DFT results

crystal; symmetry; system; theory; remark; result; observed
NiSi2; Fm-3m; Co substituting for Si, 1 in 32; r²SCAN; doubtful: a label or description may not fit the structure that was computed; ⟨d_NN⟩ (dopant site, 4-fold coordination) 2.492 angstrom; -
rhombohedral Al2 As1 B3 P4; R3m; (11-20) surface plane, 6.9 Å slab; HSE06; -; theoretical band-gap energy 1.50 eV; -
monoclinic Cr3Rh7 intermetallic; C2/m; -; vdW-DF-cx; not the ground state; net magnetization 0.39 μB per atom; -
tetragonal SrRuFeGe2 (strontium ruthenium iron germanide); I-4m2; neutral Sr monovacancy, supercell of 25 atoms; HSE06; -; "density of electronic states g(E) within roughly 0.4 eV on either side of the Fermi level 0.291 states/eV per atom; near-E_F spin polarization 6.90 %; cell spin magnetic moment 12.93 μB; maximum spin magnetic moment on a single atom 3.051 μB"; -
rhombohedral C1 Ge6 Si7; R3; neutral F at an interstitial site, 28-atom host supercell, chemical potentials taken from the elemental phases; PBEsol+D3; doubtful: it includes the strain energy of another functional's geometry; energy of formation -1.83 eV; -
WPt5; R32; -; r²SCAN; without LO-TO splitting; highest phonon wavenumber at q = 0 (without LO–TO splitting) 186 cm-1; -
hexagonal Hf3GaN2 (hafnium gallium nitride); P63/mmc; -; PBEsol; -; "density of electronic states g(E) within roughly 0.4 eV on either side of the Fermi level 0.381 states/eV per atom; Hill shear modulus 126.8 GPa; Young's modulus (Voigt–Reuss–Hill average) 313.4 GPa; stiffness matrix element C11 369.5 GPa; stiffness matrix element C12 105.5 GPa; stiffness matrix element C13 129.1 GPa"; -
tetragonal WRhNi2 intermetallic; P4/mmm; -; HSE06; -; theoretical band-gap energy 0.00 eV; -
tetragonal BaCa2Au2 intermetallic; I4/mmm; Cu on the Au site, 1/10 substitution; HSE03; -; density of electronic states g(E) within roughly 0.4 eV on either side of the Fermi level 0.620 states/eV per atom; -
Pt4AuCu; P4/mmm; -; PET-OMat-S (machine-learned potential); -; cell volume per atom 15.4 Å3/atom; -
cubic ZnInSn intermetallic; F-43m; (110) surface plane, 18.6 Å slab; r²SCAN; -; density of electronic states g(E) within roughly 0.2 eV on either side of the Fermi level 0.441 states/eV per atom; -
HfIrAl2; Cmcm; (010) surface, 4.8 Å film; HSE06; -; density of electronic states g(E) within roughly 0.2 eV on either side of the Fermi level 0.774 states/eV per atom; -
monoclinic Rh4Co intermetallic; C2/m; (001) surface plane, 11.2 Å slab; r²SCAN; -; γ_surf 2.38 J/m2; -
tetragonal Mg4In3Ga intermetallic; P4/mmm; (110) surface plane, 6.8 Å slab; HSE06; -; theoretical band-gap energy 0.00 eV; -
trigonal LaAu2ZnAl2 intermetallic; P-3m1; -; r²SCAN; -; cell volume per atom 20.1 Å3/atom; -
tetragonal cadmium(II) oxide (CdO); I4/m; (100) surface plane, 9.0 Å slab; PBEsol; -; γ_surf 0.43 J/m2; CdO (Fm-3m): mean surface energy = 0.5 J/m² (rough surface enthalpy from heat of dissolution of powder, heat of solution calorimetry)